2H-AlP, Va_P×, 36-atom host supercell, Al-rich regime | PBEsol | ΔE_f: 2.9 eV
rutile GeO2 [P42/mnm], (001) surface, 8.7 Å film | PBE0@PBE | valence band maximum below the vacuum level: 8.8 eV
Ge2HfSiN4O2 [P1] | PBEsol (remark: doubtful: the cell and its end members may not have kept one structure) | mixing enthalpy with respect to Cm GeSiN2O and Cm GeHfN2O: 31.71 meV per atom
AlB2-type NbB2, Ti_Nb, 1-in-8 doping, with +1.2% equibiaxial strain parallel to (0001) | PBEsol | ΔE_sub: -1.1 eV
Si4SSe7 [C2, no. 5] | HSE06 | calculated band gap: 3.4 eV
SnGeO4 [Cmmm, no. 65], Ge_Sn×, 24-atom supercell, referenced to the pure elements | PBEsol | ΔE_f: 0.1 eV
PbGeTi2O6 [I4mm, no. 107] | vdW-DF | ΔH_f: -2.5 eV/atom
HfMo2Si6 [C222], (001) surface, 6.5 Å film | PET-OMAD-S (machine-learned potential) | surface energy σ: 2.1 J/m2
Sr4PdPb [Pmn21] | PBE | volume per atom: 37 A^3/atom
HfZrO4 [I41/a, no. 88] | PBEsol | calculated band gap: 4.2 eV
MgV2O6(010) [C2/m, no. 12], d_slab = 6.9 Å | PBEsol | valence band maximum below the vacuum level: 7.6 eV
CsAlMo2O8 [P-3m1], neutral O vacancy (4-fold site), 36-atom cell, from the pure elements | PBEsol | ΔE_f: 4.8 eV
BiSbTe3, free-standing 2D crystal | PBEsol | lattice constant a: 4.292 angstrom | b-axis length: 23.82 angstrom | thickness t measured between outermost atomic centres: 3.878 angstrom
MgZnSiO4 [Imma, no. 74], In_Si, 1 out of 8 | r2SCAN | lattice constant a: 5.700 angstrom | b-axis length: 5.786 angstrom | lattice constant c: 8.491 angstrom | mean dopant-site bond length (CN = 6): 2.155 angstrom | volume change per atom: 2.190 %
Co4SiGe3(010) [Cm, no. 8], d_slab = 7.3 Å | SevenNet-l3i5 (machine-learned potential) | surface energy σ: 1.3 J/m2
rock salt RbH [Fm-3m, no. 225], Va_Rb×, cell size N_atoms = 32 | PBEsol | net spin magnetic moment per cell: 0.956 Bohr magnetons | maximum site-projected spin moment: 0.025 Bohr magnetons
SrScB4C4 [P4/m, no. 83], Nb_Sc, 1 out of 4 | PBE | density of electronic states g(E) within roughly 0.4 eV on either side of the Fermi level: 0.106 states/eV per atom
InGaSSe [R3m], sheet, 3 layers | PBE+D3 (remark: doubtful: the cell may not be fully relaxed) | electron affinity: 4.8 eV
MgGeO3 [C2/m, no. 12] | PBEsol | lattice constant a: 11.04 angstrom | b-axis length: 2.949 angstrom | lattice constant c: 6.456 angstrom | D_calc: 4.747 g/cm3 | average nearest-neighbor distance: 1.869 angstrom | ∠(a, c) of the conventional cell: 105.3 ° [measured: MgGeO3 (ilmenite, R-3): density = 4.97 g/cm³]
Ba2S3 [I41md], (110) surface, 8.6 Å film | r²SCAN+D3(BJ) (remark: doubtful: it includes the strain energy of another functional's geometry) | surface energy σ: 0.6 J/m2
ThRu2Ge2 [I4/mmm, no. 139] | r2SCAN | volume per atom: 18 A^3/atom
NiAl2 [I4/mmm, no. 139], Va_Ni×, cell size N_atoms = 27 | PBEsol | density of electronic states g(E) within roughly 0.4 eV on either side of the Fermi level: 0.286 states/eV per atom
RuCoNiSi6 [Imm2], (100) surface, 3.8 Å film | PBE | density of electronic states g(E) within roughly 0.2 eV on either side of the Fermi level: 0.498 states/eV per atom
PtTe2 [P-3m1], (10-10) surface, 3.5 Å film | r²SCAN+SOC | valence band maximum below the vacuum level: 4.7 eV